Computed values

The magnesium–silicon complex (MgGa–SiAs) in AsGa (net charge 0 e) was studied in r2SCAN meta-GGA (remark: such values missed their lab check, which had only other elements; one k-point can split like atoms by about 0.3 eV), where its ΔE_B(Ga 2p) relative to the perfect crystal (initial state, mean of 3 atoms 3.0 Å from the defect centre) equals -0.31 eV, its ΔE_B(Ga 2p) relative to the perfect crystal (initial state, mean of 2 atoms 4.3 Å from the defect centre) equals -0.14 eV and its ΔE_B(Ga 2p) relative to the perfect crystal (initial state, mean of 3 atoms 5.2 Å from the defect centre) equals -0.03 eV.
Within r2SCAN meta-GGA, an N dangling bond (backed by two Si) near the interface of Si3N4 on Si(001) (0.6 Å into the Si from interface 1) (remark: one site in one model; shallow levels aren't counted) is found to have an energetically favored charge state with E_F at the VBM of silicon of 0.00 e and a stable charge state with the Fermi level at the conduction band minimum of Si of -1 e.
Within HSE06 on r2SCAN geometries, an H atom (neighbours Zn at 1.64 Å (which has 3 O), In at 2.13 Å (6 O); nearest O at 2.60 and 2.65 Å) at an O vacancy with one H 2.3 Å away (charge 0; as H on metal; the missing O was bonded to 1 In and 3 Zn; the metals nearest to the vacant site are Zn at 1.7 Å, Zn at 1.8 Å, Zn at 1.8 Å, In at 2.3 Å and Ga at 3.6 Å) in non-crystalline In–Ga–Zn oxide with [In]:[Ga]:[Zn] = 1:1:4 (remark: not checked against measurements; a learned potential made the glass; it may ionize in a larger cell; this form is never the stable one in HSE06) is found to have a ¹H isotropic hyperfine coupling constant of 134 MHz, a ¹H hyperfine coupling tensor principal component (smallest in magnitude) of 130 MHz, a principal ¹H hyperfine coupling constant of intermediate magnitude of 133 MHz and a principal ¹H hyperfine coupling constant of greatest magnitude of 137 MHz.
a suspended 6-cation-layer-thick TiO2 membrane cut parallel to the (101) plane of anatase (I41/amd) (dopants in the middle layers: 1 Y for Ti and 1 interstitial H in a bare 2×1 cell of 39 Å²) was studied in PBEsol on r2SCAN+rVV10 geometries (remark: not checked against measurements), where its solution energy (taking up bixbyite Y2O3 and H2O and giving off rutile TiO2) equals 0.581 eV per Y and its absolute difference in vacuum-level step between the doped and undoped films equals 0.12 eV.
H at a subsurface interstitial site of the Si/Ti-terminated TiSi(210) surface (axes b < c < a, 1.0 H atoms/nm², most stable site 2.15 to 4.3 Å deep) was studied in rev-vdW-DF2, where its lowest of three vibrational eigenfrequencies with only the H atom free to move equals 748 cm⁻¹, its H local vibrational mode (LVM) frequency, middle of three, host frozen equals 921 cm⁻¹ and its H vib. freq. (fixed host, max. of 3 modes) equals 1030 cm⁻¹.
Within r2SCAN meta-GGA, an O atom (bonded to 1 In and 2 Ga; 3.50 Å from the defect) at an O vacancy (charge +2; the missing O was bonded to 1 In and 2 Ga; nearest metals Ga at 2.4 Å, Ga at 2.6 Å, In at 2.6 Å, In at 3.0 Å and Ga at 3.1 Å) in non-crystalline In-Ga oxide of metal composition In:Ga = 1:5 (remark: not checked against measurements; a learned potential made the glass; includes a lasting rearrangement of the glass; without the cell's charged background, about 0.2 eV higher per unit of positive charge; with the core hole its sign may differ) is found to have an O 1s binding energy shift in the initial-state approximation, relative to the O mean in the pristine film of -0.02 eV and a change in the atom's initial-state O 1s binding energy on introducing the defect of -0.46 eV.
Within DFT (PBEsol), the band of the symmetric C-H stretch of CH2 bonded to C and three Mo (one mode per cell) at the reacting site after the step ZnEt2 → ZnEt* + Et* on adsorbate-free Mo(110) (slab model with a cell area of 1.1 nm²) (remark: the product may have lower forms) is found to have an average length of the stretching bonds of 1.145 Å.
Within RPBE, diffusion of tantalum-site vanadium via tantalum vacancies in cubic Ta (Im-3m) (path: the lowest for long-range travel) (remark: a rival form or path lies close; the same calculation in PBEsol missed its lab check) is found to have a pressure derivative of the migration barrier, dE_m/dP of 1.9 Å^3, a strain derivative of the migration barrier for biaxial strain in the (110) plane (tensile positive), minimum over orientations of -28 meV/%, a rate of change of the diffusion barrier with equibiaxial tensile strain in the (110) plane, highest value over orientations of -16 meV/% and a slope of the hopping barrier versus tensile strain for uniaxial loading along [100] of -5 meV/%.
Randomly distributed F_Ir substitutional defects in cubic Ir (Fm-3m) (mean over directions with stationary atoms, 5.8 defects for every 100 sites of the host lattice) was studied in r2SCAN + Kubo-Greenwood on PBEsol geometries (remark: many defects may have changed form on relaxing), where its ρ_0 equals 27.9 uOhm cm and its specific residual resistivity of the defects ρ_0/c equals 4.8 μΩ cm per % of sites.
A C atom (in C13H17HfO; bonded to 3 H and C; 1.7 Å above the adsorbate-free surface's top heavy atom) of reacted Hf(MeCp)2Me(OMe) (split into C13H17HfO (on O) and CH3 (on Ru)) on Ru(0001), with a quarter layer of O in hcp hollows (2×2) (coverage 0.57 per nm²) was studied in RPBE ΔSCF on r2SCAN+rVV10 geometries (remark: not checked against measurements; other products may be lower), where its core-level C 1s binding-energy shift (relative to C bonded to 3 H and C in gaseous Hf(MeCp)2Me(OMe), after adding the adsorbate-free surface's work function) equals -0.90 eV.
A C atom (bonded to 3 H and Al; C-Al 1.99 Å) of intact adsorbed AlMe2Cl on hydroxylated monoclinic ZrO2(-111) surface (4.5 bridging OH/nm²) (adsorbed at an areal density of 0.75/nm²) was studied in r2SCAN ΔSCF on r2SCAN+rVV10 geometries (remark: its lab check passed, but had no case like this; partly dissociated, with a bond stretched by over 18%; a bond of the surface opens), where its C 1s core ionization energy (relative to the vacuum level of the surface with no adsorbate, calibrated using one experimental peak) equals 288.02 eV.
Within LAK on r2SCAN geometries, a Ga atom (neighbours O at 1.87, 1.87 and 1.95 Å; H at 1.61 and 2.00 Å; nearest metal Zn at 3.17 Å; 1.61 Å from the defect) at an O vacancy holding two H (charge 0; as two H on metals; the missing O was bonded to 1 In, 1 Ga and 1 Zn; nearest metals Ga at 1.8 Å, Zn at 1.9 Å, In at 2.2 Å, Ga at 3.2 Å and Ga at 3.5 Å) in non-crystalline In–Ga–Zn oxide with [In]:[Ga]:[Zn] = 3:2:1 (remark: such values missed their lab check; a learned potential made the glass) is found to have a ⁷¹Ga QCC (C_Q) of -17.6 MHz and a quadrupolar asymmetry parameter η_Q of 0.32.